DFT results

When a sheet of Pb3GeSSe2Te is calculated with PBEsol, the ΔE$_{mix}$ vs. isostructural 2D Pb$_4$SSe$_2$Te and 2D Ge$_4$SSe$_2$Te is -10.18 meV atom⁻¹.